Simulation summary

compound	functional	remark	result
ZrCl2(0001) on a Ge(111) substrate	r2SCAN+rVV10 with HSE06 band edges	-	Ev(ZrCl2) - Ev(Ge) -0.426 eV; Ec(ZrCl2) - Ec(Ge) 0.271 eV
ferroelectric orthorhombic ZrO2(100) on a SiO2(110) [I-42d] substrate	r2SCAN+rVV10 with HSE06 band edges	-	Ev(ZrO2) - Ev(SiO2) 1.49 eV; Ec(ZrO2) - Ec(SiO2) -0.841 eV
RbTmS2(10-14) on a CuBSe2(110) substrate	r2SCAN+rVV10 with HSE06 band edges	4f levels left out	Ev(RbTmS2) - Ev(CuBSe2) -1.05 eV; Ec(RbTmS2) - Ec(CuBSe2) -0.212 eV
monoclinic HfZrO4(001) [ferroelectric hafnia (100)] on a TaON(100) substrate	r2SCAN+rVV10 with HSE06 band edges	-	Ev(HfZrO4) - Ev(TaON) -1.43 eV; Ec(HfZrO4) - Ec(TaON) 1.21 eV